Simulation summary

Q: What does r2SCAN+U give for Cr2MoF8 in C2/m?
A: The density of states at the Fermi level is 0.095 per eV per atom.